DFT results

optB88-vdW//rev-vdW-DF2 gives the reaction Ir(cod)(Cp)* → Ir(cyclo[CCHCHCHCH])(cod)* + H* on Ir(211) precovered with 7.7 NH per nm² (1.82 nm² cell, cod: 1,5-cyclooctadiene) (remark: the same calculation in rev-vdW-DF2 missed its lab check on clean surfaces' barriers; any barrier to entering the layer is left out) an energy of the activated complex relative to the reactant in the gas phase of -0.25 eV.
RPBE//rev-vdW-DF2 predicts that the decomposition of surface-bound CH₃CH(CH₃)OH to surface-bound CH₃CH(CH₃)O and H on Ru(0001) with 2.9 coadsorbed CH₂CHCH₂ per nm² (slab cell with a surface area of 1.02 nm²) (remark: any barrier to entering the layer is left out) has an energy of the activated complex relative to the reactant in the gas phase of 1.18 eV.
RPBE//rev-vdW-DF2 predicts that the reaction Mo(CH2CHCH2)Cp(CO)2* → Mo(cyclo[CCHCHCHCH])(CH2CHCH2)(CO)2* + H* on Mo(110) precovered with 9.1 NH per nm² (1.75 nm² cell) (remark: the layer has a lower arrangement that the search missed; the barrier may be too high, as the path starts above the reactants' lowest state; the layer rearranges into a higher form than its reference, and a lower one may exist) has an energy of the activated complex relative to the reactant in the gas phase of 3.41 eV and a ΔETS relative to the clean surface (gas-phase reference for both) of 4.46 eV.
RPBE//rev-vdW-DF2 gives the reaction Rh(acac)(cod)* → Rh(acac)* + cod* on Rh(211) precovered with 7.9 O per nm² (1.78 nm² cell, acac: acetylacetonate, cod: 1,5-cyclooctadiene) (remark: the surface itself rearranges; any barrier to entering the layer is left out; DFT didn't follow the whole path) an energy of the activated complex relative to the reactant in the gas phase of 1.89 eV.